Computed values

InGaZnO4 with an amorphous structure, O atom (neighbours Ga at 1.89 Å (which has 4 O), Zn at 1.98 Å (4 O), Zn at 2.07 Å (4 O), In at 2.24 Å (5 O); 3.23 Å from the defect) at an O vacancy (charge +2; the missing O was bonded to 1 In, 1 Ga and 1 Zn; nearest metals Zn at 2.0 Å, Ga at 2.3 Å, In at 2.5 Å, Ga at 3.1 Å and Ga at 3.3 Å), 1 eV broadening, energies calibrated against the measured ZnO peak | r2SCAN with a full core hole (remark: such values missed their lab check; a learned potential made the glass) | photon energy at which the O K-edge absorption cross section first reaches 0.25 Mb: 532.65 eV | O K-edge XAS intensity-weighted average energy (IWAE, 528–548 eV): 538.37 eV | E_peak (O K-edge XAS, peak 1 of 3): 534.4 eV | energy of the 2nd of 3 maxima in the oxygen K-edge X-ray absorption spectrum: 537.3 eV | energy of the 3rd of 3 absorption maxima at the oxygen K edge: 542.5 eV